dangling bond on a silicon atom with two Si and one O nearest neighbors, in the vicinity of the HfSiO4/Si(001) interface, 0.7 Å into the Si from interface 1, the upper (001) face of Si against HfSiO4, total charge 0, reaction: Si-H + HCl → Si-Cl + H2 by RPBE (remark: one path at one site in one model; the products have a lower arrangement; not checked against measurements) → final-state energy relative to the isolated neutral passivated site and gas-phase HCl 1.12 eV